| crystal | symmetry | system | method | remark | substitution energy [eV] |
|---|---|---|---|---|---|
| ilmenite-type magnesium metagermanate | R-3, no. 148 | point defect Ti_Ge, 1 in every 8 substituted | rSCAN | doubtful: it includes the strain energy of another functional's geometry | -4.1 |